DFT results

According to r2SCAN-D4/SMD//B3LYP-D4 with no outer waters, the reaction of [WO(O2)2(OH)(H2O)]⁻ with H2O2 in water to give [WO(HO2)(O2)2(H2O)]⁻ and H2O (ligand, in any protonation state: peroxide) (remark: not checked against measurements, and ωB97M-V/SMD's mean absolute error on binding constants is 8.1 log units; a structure keeps a stray imaginary mode) has a log10(Keq) at T = 25 °C of -0.1. At the PBE0-D3(BJ)/SMD//B3LYP-D4 with no outer waters level, the reaction of [Hf(H3SiO4)(OH)3(H2O)2] with H4SiO4 in water to give [Hf(H3SiO4)2(OH)2(H2O)2] and H2O (ligand, in any protonation state: silicate) (remark: not checked against measurements, and ωB97M-V/SMD's mean absolute error on binding constants is 8.1 log units) shows a log10(Keq) at T = 25 °C of 4.9. At the r2SCAN-D4/SMD//B3LYP-D4 with no outer waters and a literature proton hydration energy level, the formation of [SnCl2(OH)4]²⁻ from [SnCl(OH)5]²⁻, Cl⁻ and H⁺ in aqueous solution with release of H2O (remark: not checked against measurements, and ωB97M-V/SMD's mean absolute error on binding constants is 8.1 log units) shows a log10(Keq) at T = 25 °C of 14.1. According to DLPNO-CCSD(T)/CBS//B3LYP-D4 plus ωB97M-V/SMD solvation with no outer waters, the reaction of [B(OH)3] with H3PO4 in water to give [B(H2PO4)(OH)2] and H2O (ligand, in any protonation state: phosphate) (remark: not checked against measurements, and ωB97M-V/SMD's mean absolute error on binding constants is 8.1 log units) has a log10(Keq) at T = 25 °C of -2.3. At the LC-ωPBE-D3(BJ)/SMD//B3LYP-D4 with no outer waters level, the aqueous equilibrium [Hf(OH)6]²⁻ + C2H5NO2 ⇌ [Hf(C2H4NO2)(OH)5]²⁻ + H2O (ligand, in any protonation state: glycinate) (remark: not checked against measurements, and ωB97M-V/SMD's mean absolute error on binding constants is 8.1 log units) shows a log10(Keq) at T = 25 °C of 4.1. At the PBE0-D3(BJ)/SMD//B3LYP-D4 with 12 explicit outer waters level, the reaction of [TeF(OH)3(H2O)] with HF in water to give [TeF2(OH)2(H2O)] and H2O (remark: not checked against measurements, and ωB97M-V/SMD's mean absolute error on binding constants is 1.8 log units) shows a log10(Keq) at T = 25 °C of 3.8. According to r2SCAN-D4/SMD//B3LYP-D4 with no outer waters, VO2(H2O)4+ + H4SiO4 = VO(H3SiO4)(OH)(H2O)3+ + H2O (aqueous) (ligand, in any protonation state: silicate) (remark: not checked against measurements, and ωB97M-V/SMD's mean absolute error on binding constants is 8.1 log units) has a log10(Keq) at T = 25 °C of 1.7. At the r2SCAN-D4/SMD//B3LYP-D4 with no outer waters level, the reaction of [CrOF4(H2O)] with HF in water to give [CrF5(OH)] and H2O (remark: not checked against measurements, and ωB97M-V/SMD's mean absolute error on binding constants is 8.1 log units) shows a log10(Keq) at T = 25 °C of -28.8. According to PBE0-D3(BJ)/SMD//B3LYP-D4 with 12 explicit outer waters, the reaction of aqueous ReO2(O2)(OH)(H2O) with H2O2 to form ReO3(HO2)(H2O2)(H2O) (ligand, in any protonation state: peroxide) (remark: not checked against measurements, and ωB97M-V/SMD's mean absolute error on binding constants is 1.8 log units; a species may have a lower form; a species often fell apart among outer waters) has a log10(Keq) at T = 25 °C of 1.6. According to PBE0-D3(BJ)/SMD//B3LYP-D4 with 12 explicit outer waters, the aqueous conversion of [Ti(OH)4(H2O)2] and C6H6O3 into [Ti(C6H5O3)(OH)3(H2O)] with elimination of 2 H2O (ligand, in any protonation state: maltolate) (remark: not checked against measurements, and ωB97M-V/SMD's mean absolute error on binding constants is 1.8 log units) has a log10(Keq) at T = 25 °C of 12.6. At the r2SCAN-D4/SMD//B3LYP-D4 with no outer waters level, the aqueous equilibrium [Sb(OH)6]⁻ + H2O2 ⇌ [Sb(HO2)(OH)5]⁻ + H2O (ligand, in any protonation state: peroxide) (remark: not checked against measurements, and ωB97M-V/SMD's mean absolute error on binding constants is 8.1 log units) shows a log10(Keq) at T = 25 °C of 0.5. At the DLPNO-CCSD(T)/CBS//B3LYP-D4 plus ωB97M-V/SMD solvation with no outer waters level, the reaction of [Zr(OH)4(H2O)2] with C2H2O4 in water to give [Zr(C2O4)(OH)2(H2O)3] and H2O (ligand, in any protonation state: oxalate) (remark: not checked against measurements, and ωB97M-V/SMD's mean absolute error on binding constants is 8.1 log units) shows a log10(Keq) at T = 25 °C of 15.7. At the ωB97M-V/SMD//B3LYP-D4 with no outer waters level, the reaction of [Zr(OH)4(H2O)2] with H4SiO4 in water to give [Zr(H3SiO4)(OH)3(H2O)2] and H2O (ligand, in any protonation state: silicate) (remark: not checked against measurements, and ωB97M-V/SMD's mean absolute error on binding constants is 8.1 log units) shows a log10(Keq) at T = 25 °C of 4.4 and a ΔrG° at 25 °C of -24.8 kJ/mol. According to LC-ωPBE-D3(BJ)/SMD//B3LYP-D4 with no outer waters, the reaction of [MoO2(OH)2(H2O)] with C6H6O3 in water to give [MoO2(C6H5O3)(OH)(H2O)] and H2O (ligand, in any protonation state: maltolate) (remark: not checked against measurements, and ωB97M-V/SMD's mean absolute error on binding constants is 8.1 log units) has a log10(Keq) at T = 25 °C of 5.9. At the PBE0-D3(BJ)/SMD//B3LYP-D4 with 12 explicit outer waters level, the aqueous equilibrium [Ge(OH)6]²⁻ + H2O2 ⇌ [Ge(HO2)(OH)5]²⁻ + H2O (ligand, in any protonation state: peroxide) (remark: not checked against measurements, and ωB97M-V/SMD's mean absolute error on binding constants is 1.8 log units) shows a log10(Keq) at T = 25 °C of 3.5. According to r2SCAN-D4/SMD//B3LYP-D4 with 12 explicit outer waters, the aqueous conversion of [Hf(OH)4(H2O)2] and C2H8O7P2 into [Hf(C2H5O7P2)(OH)(H2O)3] with elimination of 2 H2O (ligand, in any protonation state: 1-hydroxyethane-1,1-diphosphonate) (remark: not checked against measurements, and ωB97M-V/SMD's mean absolute error on binding constants is 1.8 log units) has a log10(Keq) at T = 25 °C of 13.5.